DFT results

Formula  Case  Method  Remark  Result
clean (0001) facet of Ru  reaction MoCl5 → MoCl4* + Cl* at a full inhibitor layer of aniline (bound by aniline → C6H6N* + ½ H2; 1.9 per nm²), 1.57 nm² cell  r²SCAN+rVV10  an unconfirmed saddle; the inhibitors move aside, over an unknown barrier  reacting Mo–Cl bond distance at the saddle point 2.93 angstrom; reacting Cl–Ru bond distance at the saddle point 2.52 angstrom
clean (110) facet of W  reaction MoO2Cl2 → MoO2Cl* + Cl* at a full inhibitor layer of dichlorodimethylsilane (bound by SiMe2Cl2 → SiC2H6* + 2 Cl*; 2.0 per nm²), 1.48 nm² cell  r²SCAN+rVV10  the inhibitors move aside, over an unknown barrier  reacting Mo–Cl bond distance at the saddle point 2.68 angstrom; reacting Mo–W bond distance at the saddle point 2.66 angstrom; reacting Cl–W bond distance at the saddle point 2.69 angstrom
bare TiN(100) surface  reaction MoO2Cl2 → MoO2Cl* + Cl* at a full inhibitor layer of 1,2,4-triazole (bound by triazole → C2H2N3* + ½ H2; 5.6 per nm²), less one molecule per cell,, 1.78 nm² cell  r²SCAN+rVV10  its electronic state is in doubt  reacting Mo–Cl bond distance at the saddle point 2.66 angstrom; reacting Cl–Ti bond distance at the saddle point 2.90 angstrom
clean (110) facet of Mo  reaction MoCl5 → MoCl4* + Cl* at a full inhibitor layer of acetylacetone (enol) (bound by Hacac → C5H7O2* + ½ H2; 3.3 per nm²), less one molecule per cell,, 1.54 nm² cell  r²SCAN+rVV10  an unconfirmed saddle  shorter reacting Mo–Cl bond distance at the saddle point 2.56 angstrom; longer of the two Mo-Cl distances involved in the reaction at the transition state 3.25 angstrom; reacting molybdenum–molybdenum internuclear distance in the activated complex 3.10 angstrom
clean (111) facet of Pt  reaction MoCl5 → MoCl4* + Cl* at a full inhibitor layer of bis(dimethylamino)dimethylsilane (bound by SiMe2(NMe2)2 → SiC6H17N2* + ½ H2; 1.2 per nm²), 1.67 nm² cell  r²SCAN+rVV10  -  reacting Mo–Cl bond distance at the saddle point 3.31 angstrom; reacting Mo–Pt bond distance at the saddle point 2.52 angstrom; reacting Cl–Pt bond distance at the saddle point 3.45 angstrom